First-principles data

bulk w-Al0.67Sc0.33N (ordered alloy with zigzag chains of the rarer cation, stress-free) was studied in r2SCAN+rVV10 (remark: not checked against measurements), where its spontaneous polarization normal to (0001) (counted from the layered hexagonal structure) equals 106.3 μC/cm².